Simulation summary

Compound & System & Theory & Minimum stockholder (Hirshfeld) spin population at an individual I atom & Highest Hirshfeld spin population among the iodine atoms \\
\hline
gaseous [(InI3)2]⁻ & doublet, anion of: indium triiodide dimer & ωB97X-D3(BJ) & 0.00 & 0.19 \\